Simulation summary

Calculations on VMoN2 (P-3m1) with DFT (PBEsol) yield a lattice constant a of 2.779 Å, a lattice constant c of 5.438 Å, a density of 7.986 g/cm³ and a mean distance to the nearest neighbour of 2.078 Å. With PBE+D3(BJ), we obtain for NbReSSe3 (P3m1) a density of states within about 0.2 eV of the Fermi level of 0.737 states/eV per atom, a spin polarisation near the Fermi level of 6.77 % and a largest spin moment on one atom of 0.195 μB.